[DFT-HSE06] tetragonal perovskite NbO3Sr [I4/mcm], neutral H in an interstitial position, calculated in a cell of 30 atoms: average DOS within approximately ±0.4 eV of the Fermi level = 0.199 states/eV per atom
[optB88-vdW] Hf3Rh2PdGaAl2 [Cm], Co substituting for Rh, 1 in 6: average DOS within approximately ±0.4 eV of the Fermi level = 0.480 states/eV per atom
[DFT-r2SCAN] S2Ta [R-3m]: average DOS within approximately ±0.4 eV of the Fermi level = 0.437 states/eV per atom
[rev-vdW-DF2] HfS3TeZr [P-3m1]: average DOS within approximately ±0.4 eV of the Fermi level = 0.286 states/eV per atom
[DFT-r2SCAN] AlCa2Ni3Si4 [P-4m2], neutral vacancy on the Ni sublattice (5-fold site), calculated in a cell of 30 atoms: average DOS within approximately ±0.4 eV of the Fermi level = 0.384 states/eV per atom
[DFT-PBEsol] C3Ta5Ti [R3], Nb at the Ta position (site 2 of 3), 1 in every 20 substituted: average DOS within approximately ±0.4 eV of the Fermi level = 0.511 states/eV per atom
[DFT-HSE06] Mo3TaW [I4mm], Nb at the W position, 1 in every 5 substituted: average DOS within approximately ±0.4 eV of the Fermi level = 0.318 states/eV per atom
[HISS] CCo2FeSc [P4/mmm], neutral vacancy on the Co sublattice, calculated in a cell of 30 atoms: average DOS within approximately ±0.4 eV of the Fermi level = 0.174 states/eV per atom, spin polarization near EF = -23.95 %, total spin magnetic moment of the cell = 30.13 μB, maximum atom-resolved spin moment = 2.794 μB
[DFT-HSE06] Mg2Cu3Zn [P63/mmc]: average DOS within approximately ±0.4 eV of the Fermi level = 0.292 states/eV per atom
[DFT-r2SCAN] Ca2MgNi4Sb3 [P-4m2], In at the Mg position, 1 in every 4 substituted: average DOS within approximately ±0.4 eV of the Fermi level = 0.548 states/eV per atom
[WC] BaSi2 [P6/mmm], Ca substituting for Ba, 1 in 12: average DOS within approximately ±0.4 eV of the Fermi level = 0.541 states/eV per atom
[DFT-PBEsol] CMgNb2 [Cm] (remark: doubtful: it relaxed to a cell whose proportions differ from the given one's by over 8%): average DOS within approximately ±0.4 eV of the Fermi level = 0.616 states/eV per atom, modulus of rigidity (Hill average) = 73.40 GPa, VRH-averaged elastic modulus E = 185.3 GPa, C11 = 254.8 GPa, C12 = 104.7 GPa, C13 = 65.32 GPa
[DFT-PBEsol] Lu6O12Ru [R-3]: average DOS within approximately ±0.4 eV of the Fermi level = 0.321 states/eV per atom, spin polarization near EF = 57.26 %, maximum atom-resolved spin moment = 1.169 μB
[DFT-PBEsol] Ag2CuPd6V3 [Cmmm]: average DOS within approximately ±0.4 eV of the Fermi level = 0.858 states/eV per atom, ΔE_mix vs. P4/mmm VPd2Ag and P4/mmm VPd2Cu = 11.26 meV atom⁻¹
[vdW-DF-cx] Ba2BrC2 [C2/c] (remark: doubtful: the average over energy may be far from the value at the Fermi level itself, and can even change the other way): average DOS within approximately ±0.4 eV of the Fermi level = 0.358 states/eV per atom
[DFT-HSE06] C2Mo3W [P2], neutral vacancy on the C sublattice (site 4 of 4), calculated in a cell of 24 atoms: average DOS within approximately ±0.4 eV of the Fermi level = 0.439 states/eV per atom
[optB86b-vdW] Al3Au2Hf2IrZr [Amm2], Na at the Zr position, 1 in every 4 substituted: average DOS within approximately ±0.4 eV of the Fermi level = 0.561 states/eV per atom
[DFT-HSE06] orthorhombic LaTiO3 [Pnma], Pt substituting for Ti, 1 in 8: average DOS within approximately ±0.4 eV of the Fermi level = 0.180 states/eV per atom
[r²SCAN+rVV10] NiPt2 [I4_1/amd]: average DOS within approximately ±0.4 eV of the Fermi level = 1.117 states/eV per atom, spin polarization near EF = -48.52 %, maximum atom-resolved spin moment = 0.973 μB
[DFT-HSE06] Y2Pt9Sb [P4/mmm], Ti substituting for Y, 1 in 4: average DOS within approximately ±0.4 eV of the Fermi level = 0.334 states/eV per atom
[DFT-r2SCAN] As4NiPdSr2 [Pm], Cu at the Pd position, 1 in every 4 substituted: average DOS within approximately ±0.4 eV of the Fermi level = 0.386 states/eV per atom
[DFT-HSE06] La3O12SrTi4 [Pmm2], neutral vacancy on the La sublattice (site 1 of 3), calculated in a cell of 40 atoms: average DOS within approximately ±0.4 eV of the Fermi level = 0.228 states/eV per atom
[HISS] Y2AuZn3Ga4 [C222], Cd substituting for Ga (site 1 of 3), 1 in 12: average DOS within approximately ±0.4 eV of the Fermi level = 0.272 states/eV per atom
[r²SCAN+SOC] GeSiSn2 [Pm]: average DOS within approximately ±0.4 eV of the Fermi level = 0.060 states/eV per atom